Simulation summary

ZrV2H3 [Cc, No. 9] by r2SCAN -> E_f -0.36 eV/atom
Rb2CdCl2F2 [I4/mmm, No. 139] by r2SCAN+rVV10 -> net magnetization 0.00 μB/atom
La2ZnGe6 [Amm2] by r2SCAN, from the Fermi surface -> average plasma frequency ω_p 3.63 eV
Li3AuS2 [Ibam, No. 72] by G₀W₀@r2SCAN (with r2SCAN's spin-orbit coupling added) -> computed minimum direct band gap (G0W0+SOC) 3.11 eV, computed minimum direct gap minus fundamental gap from G0W0 with spin-orbit coupling 0.00 eV
Nb3Ru [P4/mmm, No. 123] by r2SCAN -> electron-phonon resistivity at 300 K 8.7 uOhm cm
RaAg2 [P6/mmm, No. 191] by PBEsol -> electron-phonon-coupling-weighted log-average phonon energy 6.7 meV, product λ⟨ω²⟩ of EPC constant and mean square phonon frequency 14 meV²
HfS2 [Fd-3m, No. 227] by r2SCAN with spin-orbit coupling -> valley splitting at the valence band maximum (r2SCAN) 0.000 meV
Tl2SnI4 [Pbam] by r2SCAN+rVV10 -> dn_avg/dP 80.98 10⁻³ per GPa, maximum stress-optic coefficient 157.2 per TPa, maximum M_2 (longitudinal acoustic mode) 516.6 10⁻¹⁵ s³/kg, maximum Brillouin figure of merit n⁷p²/(ρv) 4700.6 10⁻⁹ m² s/kg